Simulation summary

CoRh2Se4 (C2/m) (+5.4% shear strain between [001] and [010]) was studied in BEEF-vdW, where its net spin moment equals 0.11 μ_B/atom.

Within r2SCAN+rVV10, SnS$_2$O$_8$ (C2/m) is found to have a calculated minimum direct energy gap of 3.681 eV.

Within PBEsol+DMFT, CoAu$_7$Si$_2$ (I4/mmm) (cell parameters taken from CoPt$_7$Si$_2$) is found to have a calculated E$_g$ of 0.00 eV.

Mg$_2$Al$_2$Te$_5$ (P$\bar{3}$m1) was studied in optB88-vdW (remark: doubtful), where its effective mass of electrons equals 0.15 m_0.

Within r2SCAN+rVV10, Cr$_2$AuSe$_4$ (Fd$\bar{3}$m) is found to have a net spin moment of 0.77 μ_B/atom.

Ti$_2$Rh (I4/mmm) was studied in r²SCAN, where its calculated E$_g$ equals 0.00 eV. Experiment gives Ti2Rh (phase not stated) a band gap of 0 eV (a metal, no gap).

Within r2SCAN+rVV10, nickel(II) selenite (NiSeO$_3$) (Pnma) ((001) in-plane biaxial strain of -1.5%) (remark: not the ground state; doubtful) is found to have an effective mass of electrons of 2.29 m_0.

LuScNb$_2$Si$_2$ (Pmma) was studied in PET-OMAD-S (machine-learned potential), where its volume per atom equals 18.7 A^3/atom.